Computed values

[r²SCAN] Ca3LaFe8As8(001) surface (space group P4/mmm): surface energy σ = 0.60 J m⁻²
[r2SCAN+rVV10] Ga2GeTe2(10-18) surface (space group P3m1) (remark: may be polar): surface energy σ = 0.60 J m⁻²
[r2SCAN+rVV10] MgAl4As4Te(510) surface (space group Cmc21): surface energy σ = 0.77 J m⁻²
[r²SCAN] SrZr2ON2(0001) surface (space group P-3m1): surface energy σ = 1.02 J m⁻²